Formula; Space group; Case; Theory; Remark; Result
SrPt4Ga2(001) surface; P42/mnm, tetragonal; 6.0 Å film; r²SCAN+SOC; -; D(E) averaged from about 0.2 eV below to about 0.2 eV above E_F 0.553 states/eV per atom
Sr8Ag; I4/mmm; (001) surface, 6.6 Å film; HISS; -; D(E) averaged from about 0.2 eV below to about 0.2 eV above E_F 0.946 states/eV per atom
Ba3Sr; P-6m2, hexagonal; -; LDA (VWN); -; "D(E) averaged from about 0.2 eV below to about 0.2 eV above E_F 1.607 states/eV per atom; mean magnitude of the group velocity on the Fermi surface 1.794 10⁵ m/s"
IrPt3Ni3(10-11) surface; R-3, rhombohedral; 11.0 Å film; HSE06; -; "D(E) averaged from about 0.2 eV below to about 0.2 eV above E_F 0.310 states/eV per atom; spin polarization near E_F -13.71 %; largest on-site spin moment 1.363 μB"
Sc2SiSe(11-20) surface; R-3m, rhombohedral; 7.6 Å film; r2SCAN; -; D(E) averaged from about 0.2 eV below to about 0.2 eV above E_F 0.306 states/eV per atom
monoclinic Pt3Si(010) surface; -; 11.7 Å film; PBEsol; -; D(E) averaged from about 0.2 eV below to about 0.2 eV above E_F 0.533 states/eV per atom
Y2PtTe(11-20) surface; R-3m, rhombohedral; 4.1 Å film; r²SCAN+D3(BJ); -; D(E) averaged from about 0.2 eV below to about 0.2 eV above E_F 0.374 states/eV per atom
Hf5NbFe4(110) surface; P4/mmm, tetragonal; 8.8 Å film; PBEsol; -; D(E) averaged from about 0.2 eV below to about 0.2 eV above E_F 0.962 states/eV per atom
Mg5Rh4Pt(110) surface; P4/mmm, tetragonal; 8.7 Å film; r2SCAN; -; D(E) averaged from about 0.2 eV below to about 0.2 eV above E_F 0.583 states/eV per atom
Ba3Au; Cmcm; -; r2SCAN; -; D(E) averaged from about 0.2 eV below to about 0.2 eV above E_F 1.230 states/eV per atom
Ti2VGe2(101) surface; P4/mbm, tetragonal; 7.7 Å film; rev-vdW-DF2; -; D(E) averaged from about 0.2 eV below to about 0.2 eV above E_F 0.855 states/eV per atom
Au2GeBi2(010) surface; P-1, triclinic; 12.0 Å film; PBEsol; -; D(E) averaged from about 0.2 eV below to about 0.2 eV above E_F 0.466 states/eV per atom
Zr4TiIn5(110) surface; P4/mmm, tetragonal; 4.4 Å film; PBEsol; -; D(E) averaged from about 0.2 eV below to about 0.2 eV above E_F 2.220 states/eV per atom
RhPt3; R-3m; (11-20) surface, 12.4 Å film; PBEsol; -; D(E) averaged from about 0.2 eV below to about 0.2 eV above E_F 1.815 states/eV per atom
CaPt2AlGe; P4/nmm; (100) surface, 8.2 Å film; LDA; -; D(E) averaged from about 0.2 eV below to about 0.2 eV above E_F 0.498 states/eV per atom
MoCoNi2Si5; Imm2; (010) surface, 3.8 Å film; PBEsol; -; D(E) averaged from about 0.2 eV below to about 0.2 eV above E_F 0.766 states/eV per atom
Ti4Ta4W3; C2/m; (100) surface, 14.4 Å film; HSE06; -; D(E) averaged from about 0.2 eV below to about 0.2 eV above E_F 0.884 states/eV per atom
Ca2Al3(100) surface; Fdd2, orthorhombic; 7.6 Å film; LDA; -; D(E) averaged from about 0.2 eV below to about 0.2 eV above E_F 0.706 states/eV per atom
La4YSe5(001) surface; I4/m, tetragonal; 6.0 Å film; HSE06; -; D(E) averaged from about 0.2 eV below to about 0.2 eV above E_F 0.322 states/eV per atom
Ti2WCu; P4/mmm, tetragonal; -; WC; -; "D(E) averaged from about 0.2 eV below to about 0.2 eV above E_F 0.973 states/eV per atom; mean magnitude of the group velocity on the Fermi surface 3.306 10⁵ m/s"
SrCoNi2(11-20) surface; R-3m, rhombohedral; 4.0 Å film; mBEEF; -; "D(E) averaged from about 0.2 eV below to about 0.2 eV above E_F 0.468 states/eV per atom; spin polarization near E_F -33.98 %; largest on-site spin moment 1.992 μB"
Ag3Te2(001) surface; P-421m, tetragonal; 10.2 Å film; HSE06; -; D(E) averaged from about 0.2 eV below to about 0.2 eV above E_F 0.447 states/eV per atom
WIr2In(110) surface; P4/mmm, tetragonal; 8.1 Å film; r²SCAN+SOC; doubtful; D(E) averaged from about 0.2 eV below to about 0.2 eV above E_F 0.688 states/eV per atom
MnAu2Zn(110) surface; Fm-3m, cubic; 6.6 Å film; r2SCAN; -; "D(E) averaged from about 0.2 eV below to about 0.2 eV above E_F 0.370 states/eV per atom; spin polarization near E_F -17.24 %; largest on-site spin moment 4.456 μB"